DFT results

Crystal	Case	Method	Binding energy with respect to the top of the valence band [eV]
orthorhombic MgGeN2	inner-shell 2p3/2 electrons of Mg atoms	HSE06	47.33